Simulation summary

[DFT-PBE] TiSiN2O (Cc, No. 9), neutral V_{O}, relative to the pure elements, supercell of 30 atoms: formation energy = 5.51 eV
[MACE-MPA-0 (machine-learned potential)] GaAl3O6 (R3, No. 146), neutral Ga_{Al} (site 2 of 3), relative to the pure elements, supercell of 40 atoms: formation energy = 3.04 eV
[DFT-PBE] Pb3SSeTe (P3m1, No. 156), neutral V_{Pb} (next to 3 S and 3 Se), relative to the pure elements, supercell of 24 atoms: formation energy = 2.17 eV
[DFT-r2SCAN] LiSi2N3 (Cmc21, No. 36), neutral V_{Si}, relative to the pure elements, supercell of 36 atoms: formation energy = 11.55 eV
[DFT-PBE] MgH4O2Cl2 (C2/m, No. 12), neutral V_{H}, relative to the pure elements, supercell of 36 atoms: formation energy = 3.10 eV
[DFT-PBE] Sn2PbSeTe2 (P3m1, No. 156), neutral V_{Pb}, relative to the pure elements, supercell of 24 atoms (remark: doubtful: it includes the strain energy of another functional's geometry): formation energy = 0.88 eV
[PBE+D2] Ge3Si3N8 (C2), neutral Si vacancy (site 1 of 2), 28-atom cell, from the pure elements (remark: doubtful: it includes the strain energy of another functional's geometry): formation energy = 10.59 eV
[PET-OMat-S (machine-learned potential)] Sr4Bi3 (I-43d, No. 220), neutral V_{Bi}, bismuth-rich, 28 atoms/cell: formation energy = 0.57 eV
[r2SCAN+rVV10] MoOSe (P213, No. 198), neutral Mo_{Se}, relative to the pure elements, supercell of 24 atoms (remark: doubtful: it includes the strain energy of another functional's geometry): formation energy = 2.39 eV
[LAK] SnSiGe2 (R3m), neutral Ge-on-Si antisite (site 2 of 2), 32-atom cell, from the pure elements (remark: doubtful: it includes the strain energy of another functional's geometry): formation energy = -0.12 eV
[PET-OMat-S (machine-learned potential)] Zn2SeS (P3m1, No. 156), neutral S_{Se} (site 1 of 2), relative to the pure elements, supercell of 32 atoms: formation energy = -0.23 eV
[SevenNet-l3i5 (machine-learned potential)] coesite (SiO2) (C2/c), neutral O vacancy (site 3 of 5), 24-atom cell, O-rich: formation energy = 6.50 eV
[DFT-r2SCAN] open-framework Si (Si24), neutral V_{Si} (site 3 of 3), relative to the pure elements, supercell of 60 atoms (remark: doubtful: it includes the strain energy of another functional's geometry): formation energy = 3.64 eV
[SevenNet-l3i5+D3(BJ) (machine-learned potential)] BiSbSeTe2 (P1), neutral Bi-on-Se antisite (3-fold site), 30-atom cell, from the pure elements: formation energy = 0.77 eV
[DFT-r2SCAN] PtZn2 (Fm-3m, No. 225), neutral V_{Zn}, zinc-rich, 24 atoms/cell (remark: doubtful): formation energy = 1.79 eV
[DFT (LDA)] GeBiSb3Te7 (P3m1, No. 156), neutral Sb_{Te} (site 7 of 7), relative to the pure elements, supercell of 36 atoms: formation energy = 0.52 eV
[LAK] HfTi3N4 (Pm-3m, No. 221), neutral V_{Ti}, relative to the pure elements, supercell of 32 atoms (remark: doubtful: it includes the strain energy of another functional's geometry): formation energy = 2.02 eV
[DFT (LDA)] γ-GaSe (R3m), neutral Se interstitial, under +2% of biaxial strain in the (0001) plane, 64-atom cell, Se-rich (remark: doubtful: it includes the strain energy of another functional's geometry): formation energy = 0.68 eV
[DFT-PBE] HfTiO4 (P-421m, No. 113), neutral H_{i}, relative to the pure elements, supercell of 24 atoms: formation energy = 0.57 eV
[DFT-r2SCAN] NaCo5O3F5 (Cm, No. 8), neutral H_{i}, relative to the pure elements, supercell of 28 atoms (remark: not the ground state; doubtful: it includes the strain energy of another functional's geometry): formation energy = 0.15 eV
[DFT-r2SCAN] LiPd2Sb (Fm-3m, No. 225), neutral Li_{Pd}, relative to the pure elements, supercell of 32 atoms (remark: doubtful: it includes the strain energy of another functional's geometry): formation energy = -0.22 eV
[DFT-r2SCAN] Al2Rh (P4/mmm, No. 123), neutral V_{Rh}, aluminum-rich, 24 atoms/cell: formation energy = 0.83 eV
[SevenNet-l3i5 (machine-learned potential)] InGaAl4N6 (Cm), neutral Al vacancy (site 3 of 4), 24-atom cell, from the pure elements: formation energy = 9.24 eV
[AM05] Pt2Al3 (P-3m1, No. 164), neutral Al_{Pt}, aluminum-rich, 30 atoms/cell (remark: doubtful: it includes the strain energy of another functional's geometry): formation energy = 0.41 eV